Computed values

Ba2SmNbO6 (space group Fm-3m, #225), electrons in the conduction band by HSE06 hybrid DFT → S at carrier concentration 1e+18 cm⁻³ and T = 900 K -762 μV/K, S at carrier concentration 1e+19 cm⁻³ and T = 900 K -564 μV/K, S at carrier concentration 1e+20 cm⁻³ and T = 900 K -365 μV/K, S at carrier concentration 1e+21 cm⁻³ and T = 900 K -169 μV/K
Mg2SeS (space group P3m1, #156) by r2SCAN meta-GGA → heat capacity per unit mass at 300 K 0.565 J/g·K